DFT results

At the DFT (r2SCAN) level, Al-site Cu in the Σ5 (210)/[001] symmetric tilt GB of RuAl with the CsCl structure (0.84 solute atoms/nm²) shows a shortest Cu-Al distance of 2.38 Å, a shortest Cu-Ru distance of 2.57 Å and an expansion normal to the boundary, relative to the clean one of -0.01 Å.
At the DFT (r2SCAN) level, substitutional Cu on the Ni site at the Σ7(321)[1̄11] symmetric tilt grain boundary in CsCl-type NiAl (1.09 solute atoms/nm²) shows a shortest Cu-Al distance of 2.42 Å, a shortest Cu-Ni distance of 2.58 Å, a Bader charge of the Cu solute of -1.01 e and an expansion normal to the boundary, relative to the clean one of 0.04 Å.